DFT results

[PET-MAD, on structures that it relaxed and DFT didn't] hexagonal Sc₂AsS(101̄0) surface (space group P6₃/mmc, #194) (remark: on (10−10), N next to Sc, H to As and Sc): MLIP activation barrier E_a for dissociation of adsorbed NH₃ at MLIP-optimized geometries = 0.99 eV, NH₃ dissociation TS energy from a machine-learning potential on structures it optimized = -0.31 eV, dissociative adsorption energy of NH₃ with fragments on neighboring sites, relaxed and evaluated with a machine-learned potential = -0.79 eV
[PET-MAD, on structures that it relaxed and DFT didn't] YZrCN (space group P4/mmm), (110) surface (remark: on (110), nearest to C and Zr): MLIP activation barrier E_a for dissociation of adsorbed NH₃ at MLIP-optimized geometries = 0.71 eV, NH₃ dissociation TS energy from a machine-learning potential on structures it optimized = -0.05 eV, dissociative adsorption energy of NH₃ with fragments on neighboring sites, relaxed and evaluated with a machine-learned potential = -0.52 eV